{"compound": "antipolar o-Hf0.5Zr0.5O2 (Pbca) with 9.38% of cation sites occupied by Sc and 9.38% by V", "system": "fully relaxed Hf13Zr13Sc3V3O64 supercell, one special quasi-random structure", "method": "r2SCAN+rVV10", "mean Bader charge of Sc [e]": 2.13, "mean Bader charge of Hf [e]": 2.72, "mean Bader charge of Zr [e]": 2.69, "mean Bader charge of V [e]": 2.34, "mean Bader charge of O [e]": -1.31}
{"compound": "Sc:HfO2 in the antipolar Pbca phase, 6.25 cation% Sc, with compensating V_O on 1.56% of O sites", "system": "epitaxially strained to the (111) plane of the polar phase at -2% biaxial strain, in its own lowest-energy orientation, single Hf30Sc2O63 SQS", "method": "r2SCAN+rVV10", "mean Bader charge of Sc [e]": 2.11, "mean Bader charge of Hf [e]": 2.72, "mean Bader charge of O [e]": -1.36}
{"compound": "ZrO2:Sc (Pca2₁, 12.5% cation-site substitution, 3.12% of O sites vacant for charge balance)", "system": "epitaxially strained to the (111) plane of the polar phase at 0% biaxial strain, in its own lowest-energy orientation, single Zr28Sc4O62 SQS", "method": "r2SCAN+rVV10", "remark": "the best-oriented polar phase is strongly distorted", "mean Bader charge of Sc [e]": 2.12, "mean Bader charge of Zr [e]": 2.68, "mean Bader charge of O [e]": -1.35}
{"compound": "HfO2:Sc (Pca2₁, 12.5% cation-site substitution, 3.12% of O sites vacant for charge balance)", "system": "epitaxially strained to the (111) plane of the polar phase at -2% biaxial strain, in its own lowest-energy orientation, single Hf28Sc4O62 SQS", "method": "r2SCAN+rVV10", "mean Bader charge of Sc [e]": 2.12, "mean Bader charge of Hf [e]": 2.72, "mean Bader charge of O [e]": -1.36}
{"compound": "nonpolar orthorhombic Pbcn polymorph of Hf0.5Zr0.5O2 at cation fractions of 6.25% Sc and 3.12% W", "system": "fully relaxed Zr15Hf14Sc2WO64 supercell, one special quasi-random structure", "method": "r2SCAN+rVV10", "mean Bader charge of Sc [e]": 2.14, "mean Bader charge of Hf [e]": 2.73, "mean Bader charge of Zr [e]": 2.70, "mean Bader charge of W [e]": 3.18, "mean Bader charge of O [e]": -1.35}
{"compound": "Hf0.5Zr0.5O2:Sc (Pca2₁, 12.5% cation-site substitution, 3.12% of O sites vacant for charge balance)", "system": "epitaxially strained to the (111) plane of the polar phase at -2% biaxial strain, in its own lowest-energy orientation, single Hf14Zr14Sc4O62 SQS", "method": "r2SCAN+rVV10", "remark": "the best-oriented polar phase is strongly distorted", "mean Bader charge of Sc [e]": 2.12, "mean Bader charge of Hf [e]": 2.72, "mean Bader charge of Zr [e]": 2.68, "mean Bader charge of O [e]": -1.36}